Computed values

* bare C54-TiSi2(001), surface Ti atom (bonded to 7 Si, and to Br of the adsorbate; level with the adsorbate-free surface's top heavy atom) beside adsorbed atomic Br, coverage 0.64 per nm²: PBEsol ΔSCF on r²SCAN+rVV10 geometries (remark: its lab check passed, but had no case like this; the thin slab distorts; the surface is metastable, as it has a lower form; includes a rearrangement of the slab; a bond of the surface opens) Ti 2p3/2 core-level shift with respect to the substrate line 0.60 eV